DFT results

With HISS, we obtain for the AuSr2N(110) surface (P21/m, monoclinic) (8.9 Å thin film) a theoretical band gap of 0.5 eV.
With DFT (PBEsol), we obtain for a thin film exposing the (010) face of Al2BAs3 (thickness t ≈ 11 Å (ordered-cell indices)) an electron affinity of 4.1 eV.
With r2SCAN+SOC, we obtain for the RhSrAs(11-20) surface (P63/mmc, hexagonal) (8.3 Å thin film) (remark: doubtful: it includes the strain energy of another functional's geometry) a surface energy of 1.0 J/m2.
With r2SCAN+D3(BJ), we obtain for neutral oxygen at an interstitial site in MoTiS3Se (R3m, rhombohedral) (supercell of 24 atoms) a density of states within about 0.4 eV of the Fermi level of 0.176 states/eV per atom.
With r2SCAN meta-GGA, we obtain for In5P3As2 (C2, monoclinic) a mean electron mass of 0.05 m_e.
With r2SCAN meta-GGA, we obtain for tin-site bismuth (11-fold site) in Sn2Rh3Sc2 (R3m, rhombohedral) (1 out of 8) a substitution energy of 0.3 eV.
With r2SCAN meta-GGA, we obtain for the cadmium(II) selenide(001) surface (P42/mnm, tetragonal) (8.6 Å thin film) a surface energy of 0.4 J/m2.
Calculations on In4Pd3Pt (R3, rhombohedral) with r2SCAN meta-GGA yield a lattice constant a of 7.409 Å and a lattice constant c of 9.029 Å.
Calculations on sulfuric anhydride (P21/c, monoclinic) with r2SCAN meta-GGA yield a theoretical widest gap near the Fermi level of 6.161 eV and a theoretical gap between filled and empty levels of 6.161 eV.
Calculations on zinc-site silver (site 1 of 4) in Zn8NbTi3 (P3m1, trigonal) (1 out of 24) with r2SCAN+rVV10 yield a density of states within about 0.4 eV of the Fermi level of 0.547 states/eV per atom, a spin polarisation near the Fermi level of -18.65 %, a net spin moment of the cell of 12.85 μB and a largest spin moment on one atom of 1.277 μB.
With LDA (VWN), we obtain for the InRu3Sc2(100) surface (Cmmm, orthorhombic) (8.8 Å thin film) a density of states within about 0.2 eV of the Fermi level of 1.123 states/eV per atom.
With EV93, we obtain for the Al5Cu2CoRh2(010) surface (Amm2, orthorhombic) (8.3 Å thin film) a density of states within about 0.2 eV of the Fermi level of 0.400 states/eV per atom, a spin polarisation near the Fermi level of -0.50 % and a largest spin moment on one atom of 0.581 μB.
With LDA+U, we obtain for neutral antisite iron on the niobium sublattice in NbFeF6 (Fm-3m, cubic) (supercell of 32 atoms) a density of states within about 0.4 eV of the Fermi level of 0.550 states/eV per atom, a spin polarisation near the Fermi level of -67.34 %, a net spin moment of the cell of 18.97 μB and a largest spin moment on one atom of 4.260 μB.
With HSE06 hybrid DFT, we obtain for a neutral palladium vacancy in CuPd2Ca2 (Immm, orthorhombic) (30-atom cell, μi = μi(pure element)) (remark: doubtful: it includes the strain energy of another functional's geometry) a defect formation energy of 2.0 eV.
With HSE06 hybrid DFT, we obtain for the (110) surface of TiPd2In (Fm-3m) (6.7 Å film) a work function of 4.2 eV.
With r2SCAN meta-GGA, we obtain for the Al2GaN3(10-10) surface (P31m, trigonal) (4.7 Å thin film) a mean distance to the nearest neighbour of 1.831 Å, a distance between the film's outermost nuclei of 3.099 Å and a shortest distance between two atoms of 1.791 Å.
With optB88-vdW, we obtain for PdK2CsF5 (P4/mbm, tetragonal) a theoretical gap between filled and empty levels of 2.120 eV.
With PET-OMAD-S (machine-learned potential), we obtain for niobium-site hafnium in Mo3Nb (P4/mmm, tetragonal) (1 out of 8) a substitution energy of 0.1 eV.
Calculations on Al6AuLa (P4/mmm, tetragonal) with PET-OMAD-S (machine-learned potential) yield a shear modulus (Hill average) of 28.73 GPa, a Young's modulus (Hill average) of 76.68 GPa, an elastic constant C11 of 109.6 GPa, an elastic constant C12 of 49.81 GPa, an elastic constant C13 of 66.81 GPa and an elastic constant C33 of 112.2 GPa.
Calculations on Ir2Sb2TeS (P21, monoclinic) with HSE06 hybrid DFT yield a volume of 20 Å³/atom.
Calculations on a neutral germanium vacancy (site 1 of 3) in NiPtPd4Ge3 (P1, triclinic) (27-atom cell, μi = μi(pure element)) with SevenNet-0 (machine-learned potential) yield a defect formation energy of 1.5 eV.
Calculations on CeBr3 (P63/m) with HISS yield a net moment of 0.2 μB/atom.
With DFT (PBEsol), we obtain for tin-site antimony in SnHgCu2Te4 (I-42m, tetragonal) (1 out of 4) a substitution energy of 0.9 eV.
With DFT (PBEsol), we obtain for Sc substituting for Zn in chalcopyrite ZnSiP2 (I-42d) (1 in 8) (remark: doubtful: the moment doesn't fit the electron count, so bands are partly filled on this k-mesh) a net spin moment of the cell of 0.654 μB and a largest spin moment on one atom of 0.197 μB.
Calculations on neutral antisite magnesium on the platinum sublattice (next to 4 Mo and 8 Pt) in Pt6MoMg (P4/mmm, tetragonal) (supercell of 32 atoms) with r2SCAN meta-GGA yield a mean outward shift of the defect site's first shell of neighbours of -0.007 Å and a largest shift of a host atom of 0.070 Å.
Calculations on copper-site iron in Cu3Nb4 (Cmmm, orthorhombic) (1 out of 12) with HSE06 hybrid DFT yield a density of states within about 0.4 eV of the Fermi level of 0.714 states/eV per atom.
With DFT (PBEsol), we obtain for Al2ZnNi2 (P-3m1, trigonal) a density of states within about 0.4 eV of the Fermi level of 0.428 states/eV per atom.
With MACE-MPA-0 (machine-learned potential), we obtain for neutral antisite magnesium on the zinc sublattice (14-fold site) in Zn9Cu3Mg (P-1, triclinic) (26-atom cell, μi = μi(pure element)) a defect formation energy of -0.1 eV.
Calculations on a neutral sulfur vacancy (next to 5 Pb and 1 Sn) in SnCdPb6S8 (P2/m, monoclinic) (32-atom cell, μi = μi(pure element)) with HSE06 hybrid DFT (remark: doubtful: it includes the strain energy of another functional's geometry) yield a defect formation energy of 2.2 eV.
With DFT-LDA, we obtain for Cu3Ni3Ti2 (R32, rhombohedral) a density of states within about 0.2 eV of the Fermi level of 0.490 states/eV per atom.
Calculations on aluminum-site cadmium (site 2 of 4) in Al4GaBP6 (P1, triclinic) (1 out of 8) with r2SCAN meta-GGA yield a substitution energy of 2.1 eV.
With HSE06 hybrid DFT, we obtain for Fe2Pd3Au (P4/mmm) a density of states within about 0.2 eV of the Fermi level of 0.364 states/eV per atom, a spin polarisation near the Fermi level of -44.64 % and a largest spin moment on one atom of 3.530 μB.